With HSE06, we obtain for the MgSc2Fe (110) surface (P4/mmm) (8.8 Å film) (remark: doubtful: it includes the strain energy of another functional's geometry) a surface formation energy of 1.73 J/m2.
With r2SCAN+D3(BJ), we obtain for Ga substituting for Te in TeSe2 (C2) (1 in 8) a substitutional energy of -0.63 eV.
Calculations on Co4Pd2PtMn2 (C2/m) with SevenNet-l3i5 (machine-learned potential) yield a B0 of 158 GPa.
With HSE12, we obtain for an ultrathin sheet of ZrSnTe4 (Cmc21) (1 layer) a computed minimum vertical band gap of 1.568 eV.
With LDA, we obtain for the Al5P3Sb2 (100) surface (Imm2) (8.1 Å film) (remark: doubtful: it includes the strain energy of another functional's geometry) a surface formation energy of 0.83 J/m2.
Calculations on Zr substituting for Mg in Mg2SiO4 (Fd-3m) (1 in 8) with HSE06 yield a computed largest spacing between adjacent energy levels near the Fermi level of 4.793 eV and a computed gap between the highest occupied and lowest unoccupied levels of 1.768 eV. Measurements on undoped Mg2SiO4 (forsterite, Pnma) find a band gap of 8.7 eV (300 K, normal-incidence specular reflectance).
With M11, we obtain for Sb substituting for Zr in ZrS2 (P63mc) (1 in 8) (remark: doubtful) a computed largest spacing between adjacent energy levels near the Fermi level of 1.204 eV, a total spin moment per cell of 0.500 μ_B and a largest on-site spin moment of 0.075 μ_B. When ZrS2 (P-3m1) is measured, the band gap is 1.68 eV (n-type).
Calculations on MgZn2CdSSeTe2 (P1) with MACE-MPA-0+D3(BJ) (machine-learned potential) yield a mean atomic volume of 26.9 Å³ per atom.